With rev-vdW-DF2//r²SCAN+rVV10, we obtain for pristine (2×2) adatom–rest-atom Si(111) slab after HBr adsorption at 3.9 per nm² (1.53 nm² cell) (remark: a rebuilt layer, which a real surface needn't reach; r2SCAN+rVV10 missed its lab check on level shifts) a vacuum-level shift ΔE_vac from the unmodified surface, with the slab-interior potential as reference of 0.33 eV.
Calculations on an O atom (bonded to 2 In and 2 Ga; 3.61 Å from the defect) at interstitial H (charge +1; as a hydroxyl; nearest metals Ga at 2.5 Å, In at 2.6 Å, Ga at 2.6 Å, In at 2.7 Å and In at 2.9 Å) in amorphous In-Ga mixed oxide with a molar In-to-Ga ratio of 1:2 with LAK on r²SCAN geometries (remark: such values missed their lab check; a learned potential made the glass) yield a ¹⁷O C_Q of 3.48 MHz.
With RPBE, we obtain for diffusion of the pair of substitutional Mn and a vacancy on Ni sites in bulk MnP-type NiSi (remark: not checked against measurements) a diffusion barrier of 2.23 eV.
Calculations on the gas-phase dissociation SbCl2(NHtBu) → SbCl(NHtBu) + Cl with r²SCAN-D4//ωB97X-D3(BJ) (remark: not checked against measurements) yield an energy required to break the bond at T = 0 K of 3.52 eV.
With PBE0-D3(BJ)//ωB97X-D3(BJ), we obtain for the gas-phase OA reaction Ir(hfac)(CO) + Si2H6 ⟶ Ir(SiH3)2(hfac)(CO) (hfac: hexafluoroacetylacetonate) (remark: the same calculation in ωB97M-V missed its lab check on transition metals' reaction enthalpies) a ΔH of reaction at 298 K of -291.3 kJ/mol.
Calculations on a Ge-centred dangling bond with Si₂Ge back-bonds near the SiO2/Si0.5Ge0.5(001) interface with Si0.5Ge0.5 at its own relaxed lattice constant (0.9 Å into the Si0.5Ge0.5 from interface 1, total charge 0, reaction: Ge-H → H in one of that atom's back bonds) with r²SCAN + transition-state theory with a kT/h prefactor (remark: one path at one site in one model; the same calculation in HSE06 missed its lab check) yield a log10 of the forward rate constant (s⁻¹) from the ZPE-corrected barrier at 125 °C of -6.4 and a log10 of the forward rate constant (s⁻¹) from the ZPE-corrected barrier at 400 °C of 1.7.
With r²SCAN+rVV10, we obtain for XeF2 on unpassivated GaAs(110) (coverage 0.74 per nm², reacted: split into Xe (unbound), F (on Ga) and F (on As), 2 Xe-F bonds opened) (remark: this method missed its lab check) an energy change on reactive adsorption of the gas-phase molecule (negative if exothermic) of -5.04 eV.
With rev-vdW-DF2, we obtain for an adsorbed cobalt cluster of 3 atoms on clean α-MoO3(010) (lowest form found, unreacted with the surface) (remark: the same calculation in r2SCAN+rVV10 missed its lab check; an atom lies within the surface; may include a change of the surface itself; includes the cost of raising sunken adatoms to the surface) a ΔE for detaching one adatom to infinite separation on the surface of -0.53 eV.